Computed values

When Hf0.58Sr0.42O0.874N0.471 glass is calculated with r²SCAN+rVV10 (remark: a learned potential made the glass), the mean Born charge (Hf) is 4.16 e, the mean Born charge (N) is -2.90 e, the mean Born charge (O) is -2.43 e and the mean Born charge (Sr) is 2.54 e.
When (Al2O3)0.442(ZnO)0.295(Na2O)0.109(SiO2)0.155 glass is calculated with r²SCAN+rVV10 (remark: a learned potential made the glass), the mean Born charge (Al) is 2.64 e, the mean Born charge (Na) is 1.10 e, the mean Born charge (O) is -1.79 e, the mean Born charge (Si) is 3.10 e and the mean Born charge (Zn) is 2.03 e.
When Zn20Sn20O60 glass (at.%) is calculated with r²SCAN+rVV10 (remark: a learned potential made the glass), the mean Born charge (O) is -2.08 e, the mean Born charge (Sn) is 4.04 e and the mean Born charge (Zn) is 2.20 e.
We ran r²SCAN+rVV10 on amorphous Zr36Si35Hf23Ti6 oxide (remark: a learned potential made the glass) and found that its mean Born charge (Hf) is 4.81 e, its mean Born charge (O) is -2.21 e, its mean Born charge (Si) is 3.62 e, its mean Born charge (Ti) is 4.48 e and its mean Born charge (Zr) is 4.90 e.
When B43C28N29 glass (at.%, ρ = 3.231 g/cm³) is calculated with r²SCAN+rVV10 (remark: a learned potential made the glass; the glass is under strong stress), the mean Born charge (B) is 1.80 e, the mean Born charge (C) is -0.60 e and the mean Born charge (N) is -2.08 e.
We ran r²SCAN+rVV10 on (Ga2O3)0.394(ZnO)0.425(In2O3)0.181 glass (remark: a learned potential made the glass) and found that its mean Born charge (Ga) is 2.91 e, its mean Born charge (In) is 3.24 e, its mean Born charge (O) is -2.04 e and its mean Born charge (Zn) is 2.14 e.
When (ZnO)0.693(In2O3)0.307 glass is calculated with r²SCAN+rVV10 (remark: a learned potential made the glass), the mean Born charge (In) is 3.20 e, the mean Born charge (O) is -2.12 e and the mean Born charge (Zn) is 2.12 e.
We ran r²SCAN+rVV10 on amorphous As19Ge6Se75 (remark: a learned potential made the glass) and found that its mean Born charge (As) is 1.68 e, its mean Born charge (Ge) is 2.52 e and its mean Born charge (Se) is -0.63 e.
We ran r²SCAN+rVV10 on amorphous Si32Ge25Se43 (remark: a learned potential made the glass) and found that its mean Born charge (Ge) is 0.90 e, its mean Born charge (Se) is -1.58 e and its mean Born charge (Si) is 1.42 e.
We ran r²SCAN+rVV10 on amorphous As17Sb13Se70 (remark: a learned potential made the glass) and found that its mean Born charge (As) is 1.87 e, its mean Born charge (Sb) is 3.00 e and its mean Born charge (Se) is -1.00 e.
We ran r²SCAN+rVV10 on (Al2O3)0.305(HfO2)0.473(Nb2O5)0.221 glass (remark: a learned potential made the glass) and found that its mean Born charge (Al) is 3.13 e, its mean Born charge (Hf) is 4.91 e, its mean Born charge (Nb) is 5.37 e and its mean Born charge (O) is -2.23 e.
When Ge23Te38Se39 glass (at.%) is calculated with r²SCAN+rVV10 (remark: a learned potential made the glass), the mean Born charge (Ge) is 2.42 e, the mean Born charge (Se) is -1.35 e and the mean Born charge (Te) is -0.06 e.